Computed values

r2SCAN gives LaPb2NbO6 (space group Amm2) a calculated band gap of 2.9 eV.